crystal & symmetry & system & functional & remark & result & measured \\
\hline
cubic PaP & Fm$\bar{3}$m & - & DFT-r2SCAN & - & net spin moment 0.00 Bohr magnetons per atom & - \\
orthorhombic Cd$_{2}$SiO$_{4}$ & Fddd & - & DFT-r2SCAN & - & maximum eigenvalue of the hole effective-mass tensor 4.18 m₀; VB1–VB2 splitting at the VBM 0.12 eV; smallest vertical gap to the next band up among states near the conduction band edge 3.57 eV; closest approach in energy of the top valence band to the next lower band around the VBM 0.00 eV; abs(E$_{c}$↑ − E$_{c}$↓) 0.00 eV; magnitude of the exchange splitting of the valence band edge 0.00 eV & - \\
inverse spinel Zn$_{2}$SnO$_{4}$ & Imma & - & HSE06 with spin-orbit coupling where it matters & - & m$_{e}$* 0.27 m₀ & Zn2SnO4 (Fd-3m): electron mass = 0.23 m_e \\
zinc-blende BP & F-43m & - & HSE06, on the structure from r²SCAN & - & ion-clamped dielectric constant from the HSE06 hybrid functional 8.35 & electronic permittivity = 8.2 (zinc-blende) \\
orthorhombic BaAuSnBi & Cmcm & - & r²SCAN+rVV10 & - & volume 30.6 Å³ per atom & - \\
cubic K$_{3}$VO$_{4}$ & I$\bar{4}$3m & - & r²SCAN+rVV10 & - & net spin moment 0.00 Bohr magnetons per atom & - \\
tetragonal YThSb$_{2}$Te$_{2}$ & P4mm & - & r²SCAN+rVV10, from the optical spectrum & - & free-carrier plasma energy 4.41 eV & - \\
rhombohedral Li$_{4}$SrSb$_{2}$ & R$\bar{3}$m & temperature: 600, bands: hse06, doping: 20 & Boltzmann transport with scattering in proportion to the density of states (r²SCAN's bands fitted to HSE06's, with spin-orbit coupling) & - & Seebeck coefficient at 600 K and an electron concentration of 10²⁰ cm⁻³ with a scattering rate proportional to the density of states -163 μV/K; Seebeck coefficient α at 600 K for 10²⁰ cm⁻³ hole doping with relaxation time τ ∝ 1/DOS 65 μV/K & - \\
tetragonal Y$_{2}$Mg$_{2}$In & I4/mmm & - & DFT-r2SCAN & - & net spin moment 0.00 Bohr magnetons per atom & - \\
orthorhombic PtCu$_{4}$Zn$_{2}$ & Immm & - & DFT-r2SCAN & - & volume 12.6 Å³ per atom & - \\
Na2SnI4 & P-1 & gap: HSE06, wavelength: 589, thickness: 500 & r²SCAN with independent particles and HSE06's gap, at 589 nm & - & index of refraction at λ = 589 nm (if hν is below the direct bandgap) 2.45; birefringence at 589 nm (if below the direct band gap) 0.506 & - \\
rhombohedral KPt$_{2}$Se$_{3}$ & R$\bar{3}$m & - & DFT-r2SCAN & - & net spin moment 0.00 Bohr magnetons per atom & - \\
Ti2Au2Cd5 & I4/mmm & - & r²SCAN+rVV10 & - & current spin polarization P (majority minus minority) 0.0 %; Fermi velocity (RMS average) 7.71 10⁵ m/s; lowest plasma frequency ω$_{p}$ along any direction 3.05 eV; ρ$_{0λ}$ 17.5 10⁻¹⁶ Ω m²; minimum ρλ over the transport axes 14.3 10⁻¹⁶ Ω m²; ρλ figure of merit along the least favorable axis 31.4 10⁻¹⁶ Ω m² & - \\
tetragonal CaMgBiAs & I4/mmm & - & r²SCAN+rVV10 & - & net spin moment 0.00 Bohr magnetons per atom & - \\
orthorhombic K$_{2}$NiP$_{2}$ & Cmcm & - & r²SCAN+rVV10 & - & formation energy ΔE$_{cp}$ relative to the most competing phases -32 meV/atom & - \\
hexagonal Nb$_{2}$BeBP & P$\bar{6}$m2 & - & DFT-r2SCAN & - & volume 12.4 Å³ per atom & - \\
orthorhombic BaCdO$_{2}$ & Cmcm & - & DFT-r2SCAN & - & maximum eigenvalue of the hole effective-mass tensor 10.89 m₀; VB1–VB2 splitting at the VBM 0.28 eV; smallest vertical gap to the next band up among states near the conduction band edge 2.20 eV; closest approach in energy of the top valence band to the next lower band around the VBM 0.18 eV; abs(E$_{c}$↑ − E$_{c}$↓) 0.00 eV; magnitude of the exchange splitting of the valence band edge 0.00 eV & - \\
C15 CaAl$_{2}$ & Fd$\bar{3}$m & - & DFT-r2SCAN & - & electrical resistivity of a square nanowire 8 nm wide at room temperature (r2SCAN) 27.1 μΩ·cm & - \\
RbCl3 & R-3m & - & r²SCAN+rVV10 & without LO-TO splitting & highest-frequency Γ mode without LO–TO splitting 278 1/cm & - \\
orthorhombic Lu$_{2}$Ir$_{2}$Ga & Immm & - & r²SCAN+rVV10 & - & volumetric mass density 14.12 g/cc; formation energy ΔE$_{cp}$ relative to the most competing phases 6 meV/atom; cohesive energy 6.45 eV per atom; Fermi-level density of states 0.41 per eV per atom & - \\
rhombohedral YAgO$_{2}$ & R$\bar{3}$m & - & DFT-HSE06 & - & net spin moment 0.00 Bohr magnetons per atom & - \\
orthorhombic BaSi$_{2}$Se$_{5}$ & Pnma & - & DFT-HSE06 & - & calculated energy gap 2.11 eV & - \\
MgAl2Se4 & R-3m & - & G0W0 with spin-orbit coupling & - & calculated energy gap 2.75 eV & - \\
cubic MgFeAlH$_{6}$ & F$\bar{4}$3m & - & DFT-r2SCAN & - & calculated energy gap 0.00 eV & - \\
cubic Ba$_{2}$PtHg & Fm$\bar{3}$m & - & isotropic Eliashberg theory in PBEsol & - & isotropic Eliashberg T$_{c}$ 1.1 K & - \\
tetragonal Mg$_{5}$HgTl$_{3}$Al & P4mm & wavelength: 800, thickness: 10 & DFT-PBE & - & C* (CIE L*C*h) 3; solar absorptivity of a planar surface 14 %; VLT of a 10 nm film 17 %; width of the energy window where the principal components of Re ε differ in sign 0.00 eV & - \\
hexagonal ScNi$_{4}$B & P6/mmm & - & r²SCAN, from the optical spectrum & - & free-carrier plasma energy 3.86 eV & - \\
hexagonal TaP & P6$_{3}$/mmc & - & DFT-r2SCAN & - & enthalpy of formation -0.92 eV per atom & - \\
orthorhombic Zr$_{4}$Ga$_{3}$Ge & Pmm2 & - & DFT-PBEsol & - & λ⟨ω²⟩ 106 meV²; electron-phonon-coupling-weighted log-average phonon energy 17.8 meV & - \\
rhombohedral ScBr$_{3}$Cl$_{6}$ & R$\bar{3}$ & - & r²SCAN+rVV10 & - & volume 31.4 Å³ per atom & - \\
monoclinic RbInAl$_{2}$Te$_{5}$ & Cm & - & r²SCAN+rVV10 & - & volume 35.6 Å³ per atom & - \\
tetragonal ZnNi(CN)$_{4}$ & P4$_{2}$/mmc & - & r²SCAN, of the electrons alone, at long wavelengths & - & refractive index (RI) 1.339; birefringence 0.088 & - \\